Calculated properties

Al2Pt5O4 (No. 160), (01-12) surface by r²SCAN → surface energy 1.7 J/m²